compound	system	functional	remark	result
monoclinic gallium oxide	vacancy on the Ga sublattice, charge 0, spin 1/2, on the Ga site with 4 O at a mean 1.84 Å, about C1 symmetry, nucleus: O with 1 O at 1.31 Å and 1 Ga at 1.99 Å, 1.31 Å from the atom with the most spin	r²SCAN on HSE06 geometries	this charge is never the stable one; in a test radical the isotropic part was over 25% off the all-electron value	isotropic hyperfine parameter a for ¹⁷O -55.1 MHz; ¹⁷O axial hyperfine parameter b with A∥ = a + 2b -66.9 MHz
a free-standing (100) film of 6 cation layers cut from antipolar orthorhombic (Pbca) ZrO2	indexed on a 10.1 × 5.3 × 5.1 Å cell, with 1 NH3 taken up on each face per 27 Å² cell	r²SCAN+rVV10	not checked against measurements	average cation Bader charge in cation layer 1 from the surface (averaged over both surfaces) 2.60 e; average cation Bader charge in cation layer 2 from the surface (averaged over both surfaces) 2.67 e; average cation Bader charge in cation layer 3 from the surface (averaged over both surfaces) 2.68 e
gas-phase dissociative electron attachment e⁻ + Zn(OSiMe3) → Zn + OSiMe3⁻	-	B2GP-PLYP-D3(BJ)//ωB97X-D3(BJ)	not checked against measurements	0 K thermochemical limit for the reaction -0.85 eV
Hf0.5Zr0.5O2:La (Pca2₁, 6.25% cation-site substitution, 1.56% of O sites vacant for charge balance)	epitaxially strained to the (001) plane of the polar phase at 0% biaxial strain, in its own lowest-energy orientation, single Hf15Zr15La2O63 SQS	DFT-LDA	not checked against measurements	pseudocubic lattice parameter, shortest axis 5.022 angstrom; intermediate pseudocubic lattice parameter 5.059 angstrom; largest pseudocubic lattice parameter 5.225 angstrom